Task: estimate the r2SCAN+U result for Ni2CoMn3P6O24 (space group P1, no. 1).
Answer: shortest P–O bond length 1.49 angstrom, shortest Mn–O bond length 1.83 angstrom, shortest Co–O bond length 1.88 angstrom and shortest Ni–O bond length 2.04 angstrom

Q: What does r2SCAN+U give for Pd2CoK2O6 (space group C2/m, no. 12)?
A: The Curie-Weiss temperature θCW is -1.1 K.

Q: What does r²SCAN give for SnIn2AgBa (space group Imm2, no. 44)?
A: The Vzz(Sn) is -6.55 ×10²¹ V/m² and the Sn quadrupolar asymmetry parameter ηQ is 0.63.

Q: What does r²SCAN give for Sc4C2Sb (space group Cmcm)?
A: The number of electrons per f.u. not assigned to any atom is 0.06.

Task: estimate the r²SCAN result for Na2AgC2O6 (space group P21/c, no. 14).
Answer: energy separation to the next valence band of the same spin 0.09 eV

Q: What does HSE give for Tb3Au3Sb4 (space group I-43d) (remark: 4f levels left out)?
A: The calculated VBM–CBM gap is 0.94 eV.

Task: estimate the r²SCAN result for Pt4Sn5 (space group P63/mmc).
Answer: interband part of Im ε(ω) at a photon energy of 3 eV 14 and interband part of Im ε(ω) at a photon energy of 5 eV 8.2

Task: estimate the r²SCAN result for Sr2Pd2Al (space group Fdd2).
Answer: formation energy from the elements -0.69 eV per atom

Q: What does r²SCAN give for Bi2PdTi4 (space group I4/mcm, no. 140)?
A: The formation energy from the elements is -0.32 eV per atom.

Task: estimate the r2SCAN+rVV10 result for Ta2Ba3Se9 (space group P21/c, no. 14).
Answer: shortest Ta–Se bond length 2.39 angstrom, distance between nearest selenium atoms 2.55 angstrom and shortest Ba–Se bond length 3.30 angstrom

Task: estimate the r²SCAN result for Al4RuSc5 (space group P4/mmm, no. 123).
Answer: real part of the dielectric constant at a wavelength of 633 nm 2.3 and imaginary permittivity ε″ at 633 nm 30

Q: What does r²SCAN give for uranyl dichloride (space group Pnma, no. 62)?
A: The b-axis electron effective mass is 9.3 m_e.